Computed values

| Compound | Symmetry | Functional | Remark | Result |
|---|---|---|---|---|
| YFe2B2 | I4/mmm | DFT-r2SCAN | - | mean atomic volume 11.9 Å3/atom |
| B2 CsCl | - | r2SCAN+rVV10 | - | EST(h⁺) 0.84 eV; position of the hole polaron level relative to the valence band edge 2.67 eV; hole hopping activation energy Ea 0.32 eV |
| Li2IrGe | F-43m | DFT-PBEsol | - | calculated density 9.04 g/cm^3; decomposition energy (negative if stable) 27 meV/atom; Fermi-level density of states 0.34 per eV per atom |
| MoFe3Pt4 | P4/mmm | DFT-r2SCAN | - | E_f -0.29 eV per atom |
| NaNb2O4 | Pnnm | DFT-r2SCAN | - | calculated density 5.10 g/cm^3; decomposition energy (negative if stable) 85 meV/atom; E_coh 6.17 eV per atom; Fermi-level density of states 0.45 per eV per atom |
| Ta8Ni3Al13 | R-3m | DFT-r2SCAN | - | shear elastic modulus 134 GPa; Young's modulus (Y) 322 GPa |
| Ni2TaSi | P63/mmc | DFT-PBEsol | - | shear elastic modulus 108 GPa; Young's modulus (Y) 280 GPa |
| LaCu2O4 | C2/c | r2SCAN+U | the magnetic order is undecided | magnetic moment per atom 0.14 μB/atom |